First-principles data

Q: What does HSE06 give for Be on C's site next to Sn on C's site in C (space group Fd-3m) (charge +1, spin 1/2, about Cs symmetry, nucleus: Sn with 6 C at 1.97 to 2.28 Å and 1 Be at 2.08 Å, part of the defect, 2.0 Å from the atom with the most spin)?
A: The spin density integrated over the atom's Voronoi cell is 0.019 electrons, the PAW-sphere s spin population of the atom is -0.016 electrons, the p-projected spin magnetization within the atom's PAW sphere is 0.016 electrons, the atomic d spin population ρd (PAW sphere) is 0.072 electrons and the f-orbital spin population in the atom's PAW sphere is 0.006 electrons.

Task: estimate the r2SCAN on HSE06 geometries result for N replacing O neighboring La replacing Zr in ordered Hf0.5Zr0.5O2 (space group Pc) (polar orthorhombic phase, Hf and Zr in alternate (001) planes, charge +1, spin 1/2, on the O site with 2 Hf and 2 Zr at a mean 2.19 Å, about C1 symmetry, nucleus: La with 7 O at 2.26 to 2.73 Å and 1 N at 2.67 Å, part of the defect, 2.67 Å from the atom with the most spin).
Answer: spin density integrated over the atom's Voronoi cell 0.003 electrons

Task: estimate the HSE06 result for Rh replacing Sn in tetragonal rutile SnO2 (charge +1, spin 1, about D2h symmetry, nucleus: Sn with 6 O at 2.06 to 2.07 Å, 4.77 Å from the atom with the most spin, mean of 4 alike).
Answer: spin density integrated over the atom's Voronoi cell 0.000 electrons

Task: estimate the r2SCAN on HSE06 geometries result for Rh replacing Ga in GaN (charge -1, spin 3/2, about C3v symmetry, nucleus: Ga with 4 N at 1.93 to 1.95 Å, 6.38 Å from the atom with the most spin, mean of 6 alike).
Answer: spin density integrated over the atom's Voronoi cell 0.001 electrons

Q: What does r2SCAN on HSE06 geometries give for a vacant O site neighboring F replacing O in hexagonal La2O3 (charge -3, spin 1, on the O site with 6 La at a mean 2.73 Å and the O site with 4 La at a mean 2.39 Å, about C1 symmetry, nucleus: F with 6 La at 2.64 to 2.95 Å and 1 O at 2.98 Å, part of the defect, 2.91 Å from the atom with the most spin) (remark: the ground state is unsure)?
A: The spin density integrated over the atom's Voronoi cell is 0.067 electrons.

Task: estimate the DD-PBE0 on HSE06 geometries result for Sn replacing Si neighboring P replacing Si in α-quartz SiO2 (charge 0, spin 1/2, about C1 symmetry, nucleus: P with 4 O at 1.49 to 1.55 Å, part of the defect, 3.19 Å from the atom with the most spin).
Answer: spin density integrated over the atom's Voronoi cell 0.004 electrons

Q: What does r2SCAN on HSE06 geometries give for Ru replacing Ti in rutile TiO2 (charge +2, spin 1, about C2 symmetry, nucleus: Ru with 6 O at 1.80 to 2.07 Å, part of the defect and with the most spin)?
A: The spin density integrated over the atom's Voronoi cell is 1.309 electrons.

Q: What does r2SCAN on HSE06 geometries give for substitutional Zn neighboring substitutional Se in Si (charge +1, spin 1/2, about Cs symmetry, nucleus: Si with 4 Si at 2.35 to 2.36 Å, 3.8 Å from the atom with the most spin, mean of 2 alike, the lower in isotropic coupling's size of 2 such) (remark: probably depends on the cell's size)?
A: The spin density integrated over the atom's Voronoi cell is 0.014 electrons.

Q: What does HSE06 give for a Si-on-N antisite defect neighboring B replacing Si in β-Si3N4 (space group P6_3/m) (charge +1, spin 1/2, on the N site with 3 Si at a mean 1.73 Å, about C1 symmetry, nucleus: Si with 1 N at 1.94 Å, 1 B at 2.17 Å and 2 Si at 2.21 Å, part of the defect and with the most spin)?
A: The spin density integrated over the atom's Voronoi cell is 0.347 electrons, the PAW-sphere s spin population of the atom is 0.032 electrons, the p-projected spin magnetization within the atom's PAW sphere is 0.179 electrons and the atomic d spin population ρd (PAW sphere) is 0.005 electrons.

Q: What does PBEsol on HSE06 geometries give for Os replacing Ga in beta-Ga2O3 (charge +1, spin 1, on the Ga site with 6 O at a mean 2.00 Å, about Cs symmetry, nucleus: Os with 6 O at 1.96 to 2.06 Å, part of the defect and with the most spin)?
A: The spin density integrated over the atom's Voronoi cell is 1.359 electrons.

Task: estimate the DD-PBE0 on HSE06 geometries result for Y replacing Hf neighboring Nb replacing Hf in m-HfO2 (charge -1, spin 1/2, about C1 symmetry, nucleus: Hf with 7 O at 2.06 to 2.25 Å, 3.44 Å from the atom with the most spin).
Answer: spin density integrated over the atom's Voronoi cell 0.004 electrons

Task: estimate the HSE06 result for Si replacing Al neighboring Ge replacing Al in AlN (charge -1, spin 1/2, about Cs symmetry, nucleus: Si with 4 N at 1.68 to 1.81 Å, part of the defect, 3.47 Å from the atom with the most spin) (remark: this charge is never the stable one).
Answer: spin density integrated over the atom's Voronoi cell 0.009 electrons, p-projected spin magnetization within the atom's PAW sphere 0.002 electrons and atomic d spin population ρd (PAW sphere) 0.003 electrons

Task: estimate the r2SCAN on HSE06 geometries result for Na on In's site in zinc-blende InP (space group F-43m) (charge -1, spin 1/2, about C3v symmetry, nucleus: P with 3 In at 2.55 to 2.56 Å and 1 Na at 2.79 Å, with the most spin).
Answer: spin density integrated over the atom's Voronoi cell 0.578 electrons

Q: What does HSE06 give for Co replacing Ga in GaAs (charge -1, spin 3/2, about Td symmetry, nucleus: Ga with 4 As at 2.45 to 2.46 Å, 6.92 Å from the atom with the most spin, mean of 12 alike)?
A: The spin density integrated over the atom's Voronoi cell is 0.000 electrons.

Task: estimate the PBEsol on HSE06 geometries result for H at an interstitial site neighboring vanadium replacing Si in 4H-SiC (space group P6_3mc) (4H polytype, charge -2, spin 1, on the quasi-cubic site of Si, about Cs symmetry, nucleus: Si with 4 C at 1.82 to 1.90 Å, 3.11 Å from the atom with the most spin, mean of 2 alike).
Answer: spin density integrated over the atom's Voronoi cell 0.014 electrons

Q: What does r2SCAN on HSE06 geometries give for a vacant O site in ZrSiO4 (space group I4_1/amd) (charge +1, spin 1/2, about Cs symmetry, nucleus: O with 1 Si at 1.66 Å and 2 Zr at 2.16 to 2.27 Å, 3.92 Å from the atom with the most spin) (remark: this charge is never the stable one)?
A: The spin density integrated over the atom's Voronoi cell is 0.028 electrons.

Task: estimate the HSE06 result for Ru replacing Zr in monoclinic ZrO2 (charge -3, spin 1/2, about C1 symmetry, nucleus: Ru with 4 O at 1.98 to 2.13 Å and 2 Zr at 2.68 to 2.79 Å, part of the defect and with the most spin) (remark: this charge is never the stable one).
Answer: spin density integrated over the atom's Voronoi cell 0.928 electrons, PAW-sphere s spin population of the atom 0.007 electrons, p-projected spin magnetization within the atom's PAW sphere 0.003 electrons and atomic d spin population ρd (PAW sphere) 0.840 electrons

Task: estimate the r2SCAN on HSE06 geometries result for Co replacing Si in sinoite (Si2N2O) (charge +1, spin 3, about C1 symmetry, nucleus: Si with 1 O at 1.61 Å and 3 N at 1.71 to 1.76 Å, 3.22 Å from the atom with the most spin, mean of 2 alike).
Answer: spin density integrated over the atom's Voronoi cell 0.006 electrons

Q: What does HSE06 give for Au on Ge's site in diamond-cubic Ge (space group Fd-3m) (at the measured lattice, charge 0, spin 1/2, about Cs symmetry, nucleus: Ge with 3 Ge at 2.43 to 2.48 Å and 1 Au at 2.48 Å, with the most spin, mean of 2 alike) (remark: sensitive to the k-mesh)?
A: The spin density integrated over the atom's Voronoi cell is 0.158 electrons, the PAW-sphere s spin population of the atom is 0.013 electrons, the p-projected spin magnetization within the atom's PAW sphere is 0.082 electrons and the atomic d spin population ρd (PAW sphere) is 0.001 electrons.

Q: What does DD-PBE0 on HSE06 geometries give for N replacing O neighboring N replacing O in zircon-type HfSiO4 (charge -1, spin 1/2, about C1 symmetry, nucleus: Hf with 7 O at 2.10 to 2.34 Å and 1 N at 2.19 Å, 4.74 Å from the atom with the most spin) (remark: this charge is never the stable one)?
A: The spin density integrated over the atom's Voronoi cell is 0.010 electrons.

Q: What does DD-PBE0 on HSE06 geometries give for Te on P's site next to a vacancy of Ga in zinc-blende GaP (space group F-43m) (charge +1, spin 3/2, about C3v symmetry, nucleus: Ga with 4 P at 2.35 to 2.37 Å, 2.36 Å from the atom with the most spin, mean of 3 alike) (remark: the ground state is unsure)?
A: The spin density integrated over the atom's Voronoi cell is 0.016 electrons.

Q: What does r2SCAN on HSE06 geometries give for Ag at an interstitial site in corundum (Al2O3) (charge +2, spin 1/2, about Ci symmetry, nucleus: Ag with 6 O at 2.07 to 2.18 Å and 2 Al at 2.30 Å, part of the defect and with the most spin)?
A: The spin density integrated over the atom's Voronoi cell is 0.429 electrons.

Q: What does HSE06 give for Zn replacing Si in zinc-blende Si0.5Ge0.5 (an ordered alloy, charge -1, spin 1/2, about Cs symmetry, nucleus: Si with 4 Ge at 2.40 Å, 6.02 Å from the atom with the most spin, mean of 2 alike) (remark: probably depends on the cell's size)?
A: The spin density integrated over the atom's Voronoi cell is 0.013 electrons, the PAW-sphere s spin population of the atom is 0.001 electrons, the p-projected spin magnetization within the atom's PAW sphere is 0.005 electrons and the atomic d spin population ρd (PAW sphere) is 0.001 electrons.

Q: What does DD-PBE0 on HSE06 geometries give for Ni replacing Y in cubic Y2O3 (charge -2, spin 1/2, on the Y site with 6 O at a mean 2.28 Å, about C1 symmetry, nucleus: Y with 6 O at 2.21 to 2.35 Å, 3.21 Å from the atom with the most spin)?
A: The spin density integrated over the atom's Voronoi cell is -0.013 electrons.